DFT results

RPBE + defect scattering theory predicts that a Sn atom occupying a Ti lattice site in orthorhombic titanium disilicide [Fddd, No. 70] (cell axes in order of increasing length a, b, c) (remark: not checked against measurements) has a residual resistivity in the dilute limit (averaged over directions) of 36.0 μΩ cm per at.%.
PBE0-D3(BJ)//ωB97X-D3(BJ) gives the gas-phase dissociative ionization e⁻ + BBr3(NCMe) → BBr2(NCMe) + Br⁺ + 2 e⁻ (NCMe: acetonitrile) (remark: not checked against measurements) a thermochemical threshold energy at 0 K of 14.55 eV.
r2SCAN+rVV10 predicts that one iron atom on free-standing monolayer 1H-MoTe$_2$ with oxygen in place of one tellurium of the upper face (initial adsorption site, atom arriving from below) has a Bader charge of Fe of 0.45 e, a Hirshfeld moment of Fe of 2.89 μB, a net spin moment of 4 μB, a shortest Fe-Te distance of 2.48 Å and a shortest Fe-Mo distance of 2.71 Å.
rev-vdW-DF2 predicts that Ni(CO)4 adsorbed on Ni(111) (remark: this method missed its lab check on binding energies; some starts fell apart, so it may be short-lived) has a harmonic free energy of adsorption at 10 Pa (200 °C) of -1.46 eV, a harmonic free energy of adsorption at 10 Pa (300 °C) of -1.19 eV and a harmonic free energy of adsorption at 10 Pa (400 °C) of -0.93 eV.